First-principles data

crystal, system, functional, remark, result
a-Si3N4 slab terminated by NH2 (4.3 nm⁻²) and NH (4.3 nm⁻²), "reaction [C5H9O2]* + HfCp(NMe2)3 → NMe2* + [C5H9O2]Hf(C5H5)(NMe2)2 (HfCp(NMe2)3 = (cyclopentadienyl)tris(dimethylamido)hafnium) at a full inhibitor layer of pivalic acid (bound by tBuCOOH + NH2* → C5H9O2* + NH3; 3.4 per nm²), less one molecule per cell,, 1.16 nm² periodic slab model", r2SCAN+rVV10, "not checked against measurements; from a constrained structure, not a true saddle; its edge-sharing tetrahedra may be unusually reactive; one patch of a glass that a learned potential made; the slab has a lower form", ETS relative to the separated reactants 3.63 eV; Ea from the adsorbed state 4.45 eV
"amorphous MoO3 with an OH density of 4.1 nm⁻², as a model of native Mo oxide", "reaction O-H* + HfCl4 → O-HfCl3* + HCl at a full inhibitor layer of (dimethylamino)trimethylsilane (bound by SiMe3(NMe2) + H* → SiC3H9* + C2H7N; 2.7 per nm²), less one molecule per cell,, 1.46 nm² periodic slab model", HSE06-D3(BJ)//r2SCAN+rVV10, "not checked against measurements; a surface atom is drawn up, over an unknown barrier; an unconfirmed saddle; one patch of a glass that a learned potential made", "ETS relative to the separated reactants -0.40 eV; Ea from the adsorbed state 0.69 eV; inhibitor-induced shift in transition-state energy (inhibited minus uninhibited surface, each at its best site) 0.11 eV"
amorphous SiO2 film surface with an areal OH density of 4.1/nm², "reaction O-H* + Hf(MeCp)2Me2 → O-Hf(MeCp)2Me* + CH4 (Hf(MeCp)2Me2 = dimethylbis(methylcyclopentadienyl)hafnium) at a full inhibitor layer of (dimethylamino)trimethylsilane (bound by SiMe3(NMe2) + H* → SiC3H9* + C2H7N; 2.8 per nm²), less one molecule per cell,, 1.45 nm² periodic slab model", optB88-vdW//r2SCAN+rVV10, not checked against measurements; one patch of a glass that a learned potential made; the slab has a lower form, "ETS relative to the separated reactants 0.03 eV; Ea from the adsorbed state 1.16 eV; inhibitor-induced shift in transition-state energy (inhibited minus uninhibited surface, each at its best site) 0.81 eV; energy change of reaction from isolated reactants to adsorbed products -1.73 eV; energy of the separated products relative to the separated reactants -2.17 eV"
clean (110) facet of W, "reaction [C4H10O3P]H* + Mo(NtBu)2(NMe2)2 → [C4H10O3P]Mo(NtBu)2(NMe2)* + HNMe2 (Mo(NtBu)2(NMe2)2 = bis(tert-butylimido)bis(dimethylamido)molybdenum) at a full inhibitor layer of butylphosphonic acid (bound by BuPO3H2 → PC4H10O3* + ½ H2; 5.4 per nm²), 1.48 nm² periodic slab model", r2SCAN+rVV10, "not checked against measurements; from a constrained structure, not a true saddle", ETS relative to the separated reactants 4.85 eV; Ea from the adsorbed state 5.57 eV
Cu2O(100) with 5.6 bridging OH per nm² (a model of copper's native oxide), "reaction O-[C3H9Si]* + HfCl4 → O-HfCl3* + [C3H9Si]Cl at a full inhibitor layer of (dimethylamino)trimethylsilane (bound by SiMe3(NMe2) + H* → SiC3H9* + C2H7N; 2.8 per nm²), 1.43 nm² cell", HSE06-D3(BJ)//r2SCAN+rVV10, not checked against measurements, ETS relative to the separated reactants 1.89 eV; Ea from the adsorbed state 2.38 eV
clean (0001) facet of Co, "reaction [C2H5O]* + Hf(NMe2)4 → NMe2* + [C2H5O]Hf(NMe2)3 (Hf(NMe2)4 = tetrakis(dimethylamido)hafnium) at a full inhibitor layer of ethanol (bound by EtOH → C2H5O* + ½ H2; 5.4 per nm²), less one molecule per cell,, 1.47 nm² periodic slab model", r2SCAN+rVV10, not checked against measurements; an unconfirmed saddle; the reference layer relaxed to a lower form, ETS relative to the separated reactants 0.66 eV; Ea from the adsorbed state 1.32 eV
Zr2Al2O7 glass, "reaction Al-O + NH3 → Al-NH2 + H-O of one molecule with one Al-O bond, single site chosen for a low-energy product: bond length 1.79 Å, Al under attack bound to 4 O, departing O bound to 2 Al and 1 Zr with angles of 112° and 135° to that bond", PBE0-D3(BJ) on r2SCAN+rVV10 geometries, "barely checked against measurements; a learned potential made the glass; other bonds change too; probably about 0.2 eV too low, to judge by coupled cluster on molecules; the search is unsure in glasses with a metal; the attacked bond doesn't fully break", barrier height ΔE‡ relative to the infinitely separated molecule and glass 1.73 eV
amorphous Al2O3 film surface with an areal OH density of 7.2/nm², "reaction O-H* + HfCl4 → O-HfCl3* + HCl at a full inhibitor layer of ethanol (bound by EtOH + OH* → C2H5O* + H2O; 5.4 per nm²), less one molecule per cell,, 1.11 nm² periodic slab model", r2SCAN+rVV10, not checked against measurements; one patch of a glass that a learned potential made; the slab has a lower form, "ETS relative to the separated reactants -0.54 eV; Ea from the adsorbed state 0.96 eV; inhibitor-induced shift in transition-state energy (inhibited minus uninhibited surface, each at its best site) 1.15 eV; energy change of reaction from isolated reactants to adsorbed products -0.56 eV; energy of the separated products relative to the separated reactants -0.85 eV"
clean (111) facet of Cu, "reaction Ru(EtCp)2 → C14H17Ru* + H* (by C-H scission; Ru(EtCp)2 = bis(ethylcyclopentadienyl)ruthenium) at a full inhibitor layer of butylphosphonic acid (bound by BuPO3H2 → PC4H10O3* + ½ H2; 5.4 per nm²), 1.48 nm² periodic slab model", optB88-vdW//r2SCAN+rVV10, "not checked against measurements; a surface atom is drawn up, over an unknown barrier; from a constrained structure, not a true saddle", "ETS relative to the separated reactants 2.56 eV; Ea from the adsorbed state 3.37 eV; inhibitor-induced shift in transition-state energy (inhibited minus uninhibited surface, each at its best site) 2.39 eV"
bare (001) face of TiSi2 in the C54 structure (Strukturbericht notation), "reaction Ru(tmm)(CO)3 → Ru(tmm)(CO)2* + CO* (Ru(tmm)(CO)3 = tricarbonyl(trimethylenemethane)ruthenium) at a full inhibitor layer of acetylacetone (enol) (bound by Hacac → C5H7O2* + H*; 2.6 per nm²), less one molecule per cell,, 1.57 nm² periodic slab model", rev-vdW-DF2//r2SCAN+rVV10, "not checked against measurements; from a constrained structure, not a true saddle; the inhibitors move aside, over an unknown barrier; the slab has a lower form", "ETS relative to the separated reactants -1.33 eV; Ea from the adsorbed state 0.07 eV; inhibitor-induced shift in transition-state energy (inhibited minus uninhibited surface, each at its best site) 0.93 eV"
clean (110) facet of Mo, "reaction C4H10O3P* + H2O → BuPO3H2 + OH* at a full inhibitor layer of butylphosphonic acid (bound by BuPO3H2 → PC4H10O3* + ½ H2; 5.9 per nm²), 1.54 nm² periodic slab model", r2SCAN+rVV10, this method missed its lab check on layers' densities and losses; a higher saddle may lie on the way, ETS relative to the separated reactants 0.54 eV
CH2-bridged OSG (SiCOH) with CH2 at 25% of the bridging sites (modeled as Si32C16O48H32), "reaction Si-C + H2O → Si-OH + H-C of one molecule with one Si-C bond, one bond chosen as representative, 1.87 Å long, coordination 2 O + 2 C at the attacked Si and 2 H + 2 Si at the leaving C, angles to the bond at that C 108°, 108°, 120°", PBE0-D3(BJ) on r2SCAN+rVV10 geometries, "barely checked against measurements; the glass is a bond-switching model; probably about 0.2 eV too low, to judge by coupled cluster on molecules", barrier height ΔE‡ relative to the infinitely separated molecule and glass 1.99 eV; barrier height from the molecule's lowest-energy configuration adjacent to the bond 2.37 eV